DFT results

Crystal; Space group; Case; Theory; Remark; Substitution energy [eV]
PbZr3O7; P21/m; N substituting for O (site 6 of 7), 1 in 28; DFT-r2SCAN; -; 5.58
ZnCdMg2O4; Pm, #6; gallium incorporated on the cadmium sublattice (Ga_Cd) (site 1 of 2), 1 in 4; DFT-HSE06; -; -1.17
Pd5ZrAs; P4/mmm, #123; titanium incorporated on the zirconium sublattice (Ti_Zr), 1 in 4; DFT-r2SCAN; -; 0.82
Al7Ni5Ca; C2, #5; gallium incorporated on the aluminum sublattice (Ga_Al) (next to 6 Al and 4 Ni), 1 in 14; MACE-MPA-0 (machine-learned potential); -; 0.14
Sn5Ge3Si4; P3m1, #156; aluminum incorporated on the germanium sublattice (Al_Ge) (next to 3 Ge and 1 Sn), 1 in 9; SevenNet-0 (machine-learned potential); -; 0.05
CdMgSTe; I2_12_12_1, #24; arsenic incorporated on the sulfur sublattice (As_S), 1 in 8; DFT-r2SCAN; -; 2.57
V6IrGa; Pm-3; Ge substituting for Ga, 1 in 4; r2SCAN+rVV10; -; -0.41
indium phosphide; -; iron incorporated on the indium sublattice (Fe_In), 1 in 16; TM; doubtful: it includes the strain energy of another functional's geometry; 1.59
ZrFeBr6; C2/m, #12; indium incorporated on the iron sublattice (In_Fe), 1 in 4; rMS-RPBEl; doubtful: it includes the strain energy of another functional's geometry; -0.09
AlPt3; I4/mcm, #140; magnesium incorporated on the aluminum sublattice (Mg_Al), 1 in 8; r2SCAN+rVV10; -; 0.66
wurtzite-stannite HgCu2SiS4; -; vanadium incorporated on the silicon sublattice, 1 in 4; SevenNet-0 (machine-learned potential); -; -0.36
AlIn4Mg3Ba2; C222, #21; tin incorporated on the magnesium sublattice (Sn_Mg) (4-fold site), 1 in 9; DFT-HSE06; doubtful: it includes the strain energy of another functional's geometry; -0.20
Sn2CdMgAs4; I-4, #82; zinc incorporated on the cadmium sublattice (Zn_Cd), 1 in 8; DFT-PBEsol; -; -0.14
Cd5MgSeTe5; Pm, #6; arsenic incorporated on the tellurium sublattice (As_Te) (site 1 of 5), 1 in 10; r2SCAN+D4+SOC; doubtful: it includes the strain energy of another functional's geometry; 1.51
Hg2Rh; P4/mmm, #123; magnesium incorporated on the mercury sublattice (Mg_Hg), 1 in 16; DFT-r2SCAN; -; -0.74
Sn3PO4F3; R3, #146; silicon incorporated on the phosphorus sublattice (Si_P), 1 in 4; DFT-PBEsol; -; 0.68
IrTi2Ge2; C2/m, #12; arsenic incorporated on the germanium sublattice (As_Ge) (4-fold site), 1 in 12; optB88-vdW; doubtful: it includes the strain energy of another functional's geometry; 0.28
Sn2Rh; I4/mcm, #140; zirconium incorporated on the rhodium sublattice (Zr_Rh), 1 in 8; DFT-HSE06; doubtful; 1.13
Ti4Ni7Ge6; Im-3m; Co substituting for Ni (6-fold site), 1 in 14; SevenNet-0 (machine-learned potential); -; 0.12
Zn5Sr; P6/mmm, #191; copper incorporated on the zinc sublattice (Cu_Zn) (6-fold site), 1 in 30; PET-OMat-S (machine-learned potential); -; 0.01
Cd6S5Se; P-4m2, #115; indium incorporated on the cadmium sublattice (In_Cd) (site 1 of 3), 1 in 12; SevenNet-0 (machine-learned potential); -; -0.05
FeVTi2; P4/mmm, #123; manganese incorporated on the vanadium sublattice (Mn_V), 1 in 8; PET-OMat-S (machine-learned potential); -; -0.77
Ti3SrBa2O9; Cm, #8; calcium incorporated on the barium sublattice (Ca_Ba), 1 in 4; DFT-HSE06; doubtful: it includes the strain energy of another functional's geometry; 0.12
Pd7AlGe2; I4/mmm; Cu substituting for Ge, 1 in 6; PET-OMat-S (machine-learned potential); -; 1.75